Computed values

## CuZnO₂ [#141]
r2SCAN results
formation energy: -1.08 eV/atom

## LaCuF₆ [#148]
optB88-vdW+U+SOC results
net magnetic moment μ: 0.25 Bohr magnetons per atom

## InB₆N₄As₃ [#44]
PET-OMat-S (machine-learned potential) results
incompressibility: 181 GPa

## YLuBi [P4/nmm]
v2-sregTM results
N(E) within ~0.2 eV of E_F: 0.787 states/eV per atom